Calculated properties

formula; system; method; remark; participation of the named motion in the band [%]
hydroxylated α-cristobalite SiO₂(101) (single silanols, 4.9 OH/nm²); "band of the skeletal bend at N bonded to two C and Sn (mixed with the Sn-N stretch of N bonded to two C and Sn; skeletal bend at Sn bonded to three N and O; one mode per cell) at the reacting site after the step O-SiMe3* + Sn(NMe2)4 → O-Sn(NMe2)3* + SiMe3(NMe2) (earlier: SiMe3(NMe2) binds at O-H and loses NMe2 as HNMe2), 1.6 nm² surface cell"; r²SCAN+rVV10; the product may have lower forms; 38